Calculated properties

Q: What does r²SCAN+rVV10 shifted to the HSE06 gap give for Rb₂GeS₃ (C2/m, #12)?
A: The onset of direct absorption at 1 per μm is 3.78 eV, the calculated onset above band gap is 0.39 eV, the onset of direct absorption at 10 per μm is 4.38 eV, the direct absorption at 589 nm is 0.00 per μm and the efficiency of an ideal solar cell 0.5 μm thick by direct absorption is 0.3 %.

Q: What does r²SCAN shifted to the HSE06 gap give for La₂CuPtO₆ (C2/m, #12)?
A: The onset of direct absorption at 1 per μm is 2.96 eV, the calculated onset above band gap is 0.13 eV, the onset of direct absorption at 10 per μm is 3.06 eV, the direct absorption at 589 nm is 0.00 per μm and the efficiency of an ideal solar cell 0.5 μm thick by direct absorption is 4.8 %.

Task: estimate the r²SCAN+U shifted to the HSE06 gap result for NaBaMoF6 (P312).
Answer: onset of direct absorption at 1 per μm 6.45 eV, calculated onset above band gap 2.05 eV, onset of direct absorption at 10 per μm 8.43 eV, direct absorption at 589 nm 0.00 per μm and efficiency of an ideal solar cell 0.5 μm thick by direct absorption 0.0 %

Task: estimate the r²SCAN+rVV10 shifted to the HSE06 gap result for TlCu2ICl2 (P21/m).
Answer: onset of direct absorption at 1 per μm 3.66 eV, calculated onset above band gap 0.35 eV, onset of direct absorption at 10 per μm 3.93 eV, direct absorption at 589 nm 0.00 per μm and efficiency of an ideal solar cell 0.5 μm thick by direct absorption 1.0 %

Task: estimate the r²SCAN shifted to the HSE06 gap result for BaCrThN₄ (P2₁/m, #11).
Answer: onset of direct absorption at 1 per μm 2.93 eV, calculated onset above band gap 0.24 eV, onset of direct absorption at 10 per μm 3.24 eV, direct absorption at 589 nm 0.00 per μm and efficiency of an ideal solar cell 0.5 μm thick by direct absorption 4.9 %

Task: estimate the r²SCAN+rVV10 shifted to the HSE06 gap result for Cs₃Cu₂I₅ (Pnma, #62).
Answer: onset of direct absorption at 1 per μm 4.04 eV, calculated onset above band gap 0.19 eV, onset of direct absorption at 10 per μm 4.69 eV, direct absorption at 589 nm 0.00 per μm and efficiency of an ideal solar cell 0.5 μm thick by direct absorption 0.0 %

Task: estimate the r²SCAN+rVV10 shifted to the HSE06 gap result for RbCaCdBr5 (C2/c).
Answer: onset of direct absorption at 1 per μm 4.65 eV, calculated onset above band gap 0.06 eV, onset of direct absorption at 10 per μm 5.21 eV, direct absorption at 589 nm 0.00 per μm and efficiency of an ideal solar cell 0.5 μm thick by direct absorption 0.0 %

Q: What does r²SCAN+U shifted to the HSE06 gap give for FeSb(P₂O₇)₂ (Pna2₁, #33)?
A: The onset of direct absorption at 1 per μm is 4.25 eV, the calculated onset above band gap is 0.02 eV, the onset of direct absorption at 10 per μm is 4.39 eV, the direct absorption at 589 nm is 0.00 per μm and the efficiency of an ideal solar cell 0.5 μm thick by direct absorption is 0.0 %.

Q: What does r²SCAN shifted to the HSE06 gap give for Na2Cd(SO4)2·2H2O (P21/c)?
A: The onset of direct absorption at 1 per μm is 6.95 eV, the calculated onset above band gap is 0.80 eV, the onset of direct absorption at 10 per μm is 8.10 eV, the direct absorption at 589 nm is 0.00 per μm and the efficiency of an ideal solar cell 0.5 μm thick by direct absorption is 0.0 %.

Task: estimate the r²SCAN+rVV10 shifted to the HSE06 gap result for Cs₄ThO₄ (C2/m, #12).
Answer: onset of direct absorption at 1 per μm 3.57 eV, calculated onset above band gap 0.43 eV, onset of direct absorption at 10 per μm 4.18 eV, direct absorption at 589 nm 0.00 per μm and efficiency of an ideal solar cell 0.5 μm thick by direct absorption 0.9 %

Q: What does r²SCAN shifted to the HSE06 gap give for Pb4Zn2Si3O11(SO4) (P21)?
A: The onset of direct absorption at 1 per μm is 5.05 eV, the calculated onset above band gap is 0.27 eV, the onset of direct absorption at 10 per μm is 5.37 eV, the direct absorption at 589 nm is 0.00 per μm and the efficiency of an ideal solar cell 0.5 μm thick by direct absorption is 0.0 %.

Q: What does r²SCAN shifted to the HSE06 gap give for RbMoO2(AsO4) (Fddd)?
A: The onset of direct absorption at 1 per μm is 4.56 eV, the calculated onset above band gap is 0.36 eV, the onset of direct absorption at 10 per μm is 5.12 eV, the direct absorption at 589 nm is 0.00 per μm and the efficiency of an ideal solar cell 0.5 μm thick by direct absorption is 0.0 %.

Task: estimate the r²SCAN+rVV10 shifted to the HSE06 gap result for FrCuBr₂ (P4₂/m, #84).
Answer: onset of direct absorption at 1 per μm 3.68 eV, calculated onset above band gap 0.38 eV, onset of direct absorption at 10 per μm 4.91 eV, direct absorption at 589 nm 0.00 per μm and efficiency of an ideal solar cell 0.5 μm thick by direct absorption 1.2 %

Q: What does r²SCAN shifted to the HSE06 gap give for RaH₂ (P6₃/mmc, #194)?
A: The onset of direct absorption at 1 per μm is 3.89 eV, the calculated onset above band gap is 1.10 eV, the onset of direct absorption at 10 per μm is 4.17 eV, the direct absorption at 589 nm is 0.00 per μm and the efficiency of an ideal solar cell 0.5 μm thick by direct absorption is 0.1 %.

Task: estimate the r²SCAN+rVV10 shifted to the HSE06 gap result for AlGeBr₅ (Cc, #9).
Answer: onset of direct absorption at 1 per μm 3.68 eV, calculated onset above band gap 0.06 eV, onset of direct absorption at 10 per μm 4.03 eV, direct absorption at 589 nm 0.00 per μm and efficiency of an ideal solar cell 0.5 μm thick by direct absorption 0.6 %

Q: What does r²SCAN shifted to the HSE06 gap give for Cs₂RbSn₂F₇ (C2/m, #12)?
A: The onset of direct absorption at 1 per μm is 4.43 eV, the calculated onset above band gap is 0.19 eV, the onset of direct absorption at 10 per μm is 4.88 eV, the direct absorption at 589 nm is 0.00 per μm and the efficiency of an ideal solar cell 0.5 μm thick by direct absorption is 0.0 %.

Task: estimate the r²SCAN shifted to the HSE06 gap result for K₂EuWO₄(PO₄) (Ibca, #73).
Answer: onset of direct absorption at 1 per μm 3.55 eV, calculated onset above band gap 0.01 eV, onset of direct absorption at 10 per μm 3.75 eV, direct absorption at 589 nm 0.00 per μm and efficiency of an ideal solar cell 0.5 μm thick by direct absorption 1.0 %

Q: What does r²SCAN shifted to the HSE06 gap give for KTl2F3 (Immm)?
A: The onset of direct absorption at 1 per μm is 3.83 eV, the calculated onset above band gap is 0.01 eV, the onset of direct absorption at 10 per μm is 4.26 eV, the direct absorption at 589 nm is 0.00 per μm and the efficiency of an ideal solar cell 0.5 μm thick by direct absorption is 0.2 %.

Task: estimate the r²SCAN+rVV10 shifted to the HSE06 gap result for C22H13IO2 (P-1).
Answer: onset of direct absorption at 1 per μm 3.57 eV, calculated onset above band gap 0.04 eV, onset of direct absorption at 10 per μm 3.64 eV, direct absorption at 589 nm 0.00 per μm and efficiency of an ideal solar cell 0.5 μm thick by direct absorption 1.0 %

Q: What does r²SCAN+rVV10 shifted to the HSE06 gap give for MgAl2Se4 (P-42m)?
A: The onset of direct absorption at 1 per μm is 3.32 eV, the calculated onset above band gap is 0.19 eV, the onset of direct absorption at 10 per μm is 4.56 eV, the direct absorption at 589 nm is 0.00 per μm and the efficiency of an ideal solar cell 0.5 μm thick by direct absorption is 1.9 %.

Task: estimate the r²SCAN+rVV10 shifted to the HSE06 gap result for C₆H₆AgClO₄ (Cmcm, #63).
Answer: onset of direct absorption at 1 per μm 4.48 eV, calculated onset above band gap 0.17 eV, onset of direct absorption at 10 per μm 4.65 eV, direct absorption at 589 nm 0.00 per μm and efficiency of an ideal solar cell 0.5 μm thick by direct absorption 0.0 %

Q: What does r²SCAN+U shifted to the HSE06 gap give for eveite (Mn₂(AsO₄)(OH))?
A: The onset of direct absorption at 1 per μm is 3.85 eV, the calculated onset above band gap is 0.69 eV, the onset of direct absorption at 10 per μm is 5.02 eV, the direct absorption at 589 nm is 0.00 per μm and the efficiency of an ideal solar cell 0.5 μm thick by direct absorption is 0.7 %.

Q: What does r²SCAN+U shifted to the HSE06 gap give for Co₂Ta₂O₇ (C2/m, #12)?
A: The onset of direct absorption at 1 per μm is 4.60 eV, the calculated onset above band gap is 0.34 eV, the onset of direct absorption at 10 per μm is 5.12 eV, the direct absorption at 589 nm is 0.00 per μm and the efficiency of an ideal solar cell 0.5 μm thick by direct absorption is 0.0 %.

Q: What does r²SCAN shifted to the HSE06 gap give for beta-Li₂Te₂O₅?
A: The onset of direct absorption at 1 per μm is 4.39 eV, the calculated onset above band gap is 0.19 eV, the onset of direct absorption at 10 per μm is 4.77 eV, the direct absorption at 589 nm is 0.00 per μm and the efficiency of an ideal solar cell 0.5 μm thick by direct absorption is 0.0 %.